Simulation summary

Formula; Space group; System; Functional; Remark; Result
In0.625Mn0.375N; P6_3mc, hexagonal; randomly substituted solid solution; DFT (r2SCAN); -; "mixing energy 90.4 meV/atom; interaction parameter 0.772 eV per shared site; density 6.31 g/cm³; volume above Vegard's law 1.8 %"
Ni0.75Fe0.25MoO4; P2/c; random alloy; r²SCAN+U; -; "mixing energy 0.8 meV/atom; interaction parameter 0.027 eV per shared site; net spin moment 0.00 μB/atom; density 5.62 g/cm³; volume above Vegard's law -0.2 %"
BN0.923As0.077; F-43m; random alloy; DFT (r2SCAN); -; "mixing energy 247.2 meV/atom; interaction parameter 6.962 eV per shared site; density 3.82 g/cm³; volume above Vegard's law 1.1 %"
Bi1.267Ga0.733Te3; R-3m; random alloy; r²SCAN+rVV10; The cell didn't keep the structure that is given, since its atoms moved up to 1.1 Å from their sites, so its values are those of a distorted form; "mixing energy 6.2 meV/atom; interaction parameter 0.067 eV per shared site; density 6.79 g/cm³; volume above Vegard's law 7.9 %"
Zr0.25Ti0.75Si; Pnma; random alloy; DFT (r2SCAN); -; "mixing energy 30.4 meV/atom; interaction parameter 0.324 eV per shared site; density 4.64 g/cm³; volume above Vegard's law 0.7 %"
Cu2ZnSn0.625Ge0.375S4; Pmn21; random alloy; DFT (r2SCAN); -; "mixing energy 3.2 meV/atom; interaction parameter 0.110 eV per shared site; density 4.53 g/cm³; volume above Vegard's law 0.0 %"
Ba1.786Sr0.214In2O5; Ima2; random alloy; DFT (r2SCAN); -; "mixing energy 1.0 meV/atom; interaction parameter 0.048 eV per shared site; density 6.27 g/cm³; volume above Vegard's law 0.0 %"
LuV0.25Ni0.75O3; Pnma, orthorhombic; randomly substituted solid solution; r²SCAN+U; -; "mixing energy -79.3 meV/atom; interaction parameter -2.114 eV per shared site; net spin moment 0.25 μB/atom; density 8.74 g/cm³; volume above Vegard's law 1.7 %"
SrAl2In2; I4/mmm; random alloy; DFT (r2SCAN); -; "mixing energy 19.6 meV/atom; interaction parameter 0.098 eV per shared site; density 4.85 g/cm³; volume above Vegard's law -0.4 %"
TiAl0.25Ga0.75; P4/mmm, tetragonal; randomly substituted solid solution; DFT (r2SCAN); -; "mixing energy -1.0 meV/atom; interaction parameter -0.011 eV per shared site; net spin moment 0.00 μB/atom; density 5.70 g/cm³; volume above Vegard's law -0.1 %"
Ta1.25Nb0.75O5; C2/c; random alloy; DFT (r2SCAN); -; "mixing energy 1.2 meV/atom; interaction parameter 0.017 eV per shared site; density 7.43 g/cm³; volume above Vegard's law 0.0 %"
AlNb0.65Ta0.35O4; C2/m, monoclinic; randomly substituted solid solution; DFT (r2SCAN); -; "mixing energy 0.3 meV/atom; interaction parameter 0.007 eV per shared site; density 5.06 g/cm³; volume above Vegard's law 0.0 %"
CoAl0.233Ga0.767; Pm-3m; random alloy; DFT (r2SCAN); -; "mixing energy -1.0 meV/atom; interaction parameter -0.011 eV per shared site; net spin moment 0.00 μB/atom; density 8.52 g/cm³; volume above Vegard's law -0.1 %"
Sr0.75Ca2.25SiO; Pnma, orthorhombic; randomly substituted solid solution; r²SCAN+rVV10; -; "mixing energy 16.8 meV/atom; interaction parameter 0.150 eV per shared site; density 3.05 g/cm³; volume above Vegard's law 0.3 %"
Sr0.5Y0.5PtSn; Pnma; random alloy; DFT (r2SCAN); -; "mixing energy 18.0 meV/atom; interaction parameter 0.216 eV per shared site; density 9.64 g/cm³; volume above Vegard's law 0.0 %"
YV0.75Fe0.25O3; Pnma, orthorhombic; randomly substituted solid solution; r²SCAN+U; -; "mixing energy 4.1 meV/atom; interaction parameter 0.109 eV per shared site; net spin moment 0.00 μB/atom; density 5.57 g/cm³; volume above Vegard's law -0.2 %"
CdSnAsP; I-42d; random alloy; r²SCAN+rVV10; -; "mixing energy 3.2 meV/atom; interaction parameter 0.025 eV per shared site; density 5.27 g/cm³; volume above Vegard's law -0.1 %"
Ti0.25Hf0.75CuSn; P63mc; random alloy; DFT (r2SCAN); -; "mixing energy 2.3 meV/atom; interaction parameter 0.037 eV per shared site; net spin moment 0.00 μB/atom; density 10.08 g/cm³; volume above Vegard's law 0.4 %"
Mg0.938Zn0.062O; Fm-3m, cubic; randomly substituted solid solution; DFT (r2SCAN); -; "mixing energy -0.8 meV/atom; interaction parameter -0.028 eV per shared site; density 3.82 g/cm³; volume above Vegard's law 0.0 %"
Ni0.5Mg0.5Ta2O6; P4_2/mnm, tetragonal; randomly substituted solid solution; r²SCAN+U; -; "mixing energy 0.0 meV/atom; interaction parameter -0.001 eV per shared site; net spin moment 0.00 μB/atom; density 8.11 g/cm³; volume above Vegard's law 0.0 %"
Lu0.875Bi0.125VO4; I4_1/amd, tetragonal; randomly substituted solid solution; DFT (r2SCAN); -; "mixing energy 3.3 meV/atom; interaction parameter 0.179 eV per shared site; density 6.29 g/cm³; volume above Vegard's law 0.0 %"
CuAl0.75Ga0.25Te2; I-42d, tetragonal; randomly substituted solid solution; r²SCAN+rVV10; -; "mixing energy 0.4 meV/atom; interaction parameter 0.008 eV per shared site; density 5.48 g/cm³; volume above Vegard's law 0.0 %"
Sc5Ge1.5Ga1.5; P6_3/mcm, hexagonal; randomly substituted solid solution; DFT (r2SCAN); -; "mixing energy -10.1 meV/atom; interaction parameter -0.108 eV per shared site; density 4.43 g/cm³; volume above Vegard's law 0.0 %"
MgSi0.25Ge0.75P2; I-42d, tetragonal; randomly substituted solid solution; DFT (r2SCAN); -; "mixing energy 0.6 meV/atom; interaction parameter 0.014 eV per shared site; density 2.82 g/cm³; volume above Vegard's law 0.0 %"
LaV0.25As0.75O4; P2_1/c, monoclinic; randomly substituted solid solution; DFT (r2SCAN); -; "mixing energy -0.1 meV/atom; interaction parameter -0.002 eV per shared site; density 5.41 g/cm³; volume above Vegard's law 0.0 %"
InP0.489Sb0.511; F-43m, cubic; randomly substituted solid solution; r²SCAN+rVV10; -; "mixing energy 36.6 meV/atom; interaction parameter 0.293 eV per shared site; density 5.35 g/cm³; volume above Vegard's law -0.4 %"
Cr0.25Ti0.75B2; P6/mmm, hexagonal; randomly substituted solid solution; DFT (r2SCAN); -; "mixing energy 24.7 meV/atom; interaction parameter 0.395 eV per shared site; density 4.68 g/cm³; volume above Vegard's law 0.0 %"
Al3.5Co0.5C3; R-3m, rhombohedral; randomly substituted solid solution; DFT (r2SCAN); -; "mixing energy 86.1 meV/atom; interaction parameter 1.378 eV per shared site; net spin moment 0.11 μB/atom; density 3.35 g/cm³; volume above Vegard's law 1.7 %"
YPd0.476Ni0.524Al; P-62m, hexagonal; randomly substituted solid solution; DFT (r2SCAN); -; "mixing energy 0.2 meV/atom; interaction parameter 0.003 eV per shared site; density 5.77 g/cm³; volume above Vegard's law 0.1 %"
Ru0.5Ir0.5O2; P4_2/mnm, tetragonal; randomly substituted solid solution; DFT (r2SCAN); -; "mixing energy -7.4 meV/atom; interaction parameter -0.089 eV per shared site; net spin moment 0.00 μB/atom; density 9.39 g/cm³; volume above Vegard's law -0.2 %"
BaZr0.762Sn0.238O3; Pm-3m, cubic; randomly substituted solid solution; DFT (r2SCAN); -; "mixing energy -10.3 meV/atom; interaction parameter -0.284 eV per shared site; density 6.41 g/cm³; volume above Vegard's law 0.0 %"
Ta0.5Cr0.5Si2; P6222; random alloy; DFT (r2SCAN); -; "mixing energy 71.3 meV/atom; interaction parameter 0.856 eV per shared site; net spin moment 0.02 μB/atom; density 7.28 g/cm³; volume above Vegard's law 1.4 %"